| Formula | Symmetry | System | Functional | Result |
|---|---|---|---|---|
| NbPtS2Se2 | Pm | - | HSE06+D3(BJ) | average DOS within approximately ±0.2 eV of the Fermi level 0.338 states/eV per atom |
| AgZn5 | Cmmm, No. 65 | - | GGA-PBEsol | average DOS within approximately ±0.2 eV of the Fermi level 0.287 states/eV per atom |
| BaAgGa2 | Cmcm | - | r²SCAN | average DOS within approximately ±0.2 eV of the Fermi level 0.451 states/eV per atom |
| Mn2O6Y | P-31m, No. 162 | - | GGA-PBEsol | average DOS within approximately ±0.2 eV of the Fermi level 0.540 states/eV per atom; spin polarization P close to the Fermi level 100 %; max. atomic spin moment m_s 2.373 Bohr magnetons |
| VSn2S2Se4 | C2/m | on the lattice of TaSn2S2Se4 | rev-vdW-DF2 | average DOS within approximately ±0.2 eV of the Fermi level 0.500 states/eV per atom; spin polarization P close to the Fermi level 49.04 %; max. atomic spin moment m_s 0.827 Bohr magnetons |
| ThSi2-type YSi2 | I41/amd | +3.6% biaxial strain in the (001) plane | r²SCAN+D3(BJ) | average DOS within approximately ±0.2 eV of the Fermi level 0.430 states/eV per atom; mean in-plane stress σ_∥ (positive = tensile) 0.481 GPa |
| SrAg4Ge3 | P4/mmm | on the lattice of SrZn4Ge3 | optB88-vdW | average DOS within approximately ±0.2 eV of the Fermi level 0.366 states/eV per atom |
| L10 RhV | - | - | PBEsol+SOC | average DOS within approximately ±0.2 eV of the Fermi level 1.078 states/eV per atom |